First-principles data

## BiO8TaTh2 (001) surface in No. 121
r2SCAN meta-GGA results
surface energy: 1.10 J/m²

## Ga3V (112) surface in No. 139
r²SCAN+rVV10 results
surface energy: 1.49 J/m²

## Au2CHgO4 (010) surface in No. 1
r²SCAN+rVV10 results
surface energy: 0.52 J/m²

## HfIr2Sb2Zr (113) surface in No. 115
r2SCAN meta-GGA results
surface energy: 1.92 J/m²

## BiScO4 in P2/c, (11-1) surface
r2SCAN meta-GGA results
surface energy: 1.18 J/m²

## Ti2Ni-type CoHf2 (331) surface, no spin
r2SCAN meta-GGA results
surface energy: 2.09 J/m²

## Co8Si (301) surface in No. 139
r2SCAN meta-GGA results
surface energy: 2.12 J/m²

## MgAgAs-type hafnium nickel tin (331) surface, no spin
r2SCAN meta-GGA results
remark: may be polar
surface energy: 2.17 J/m²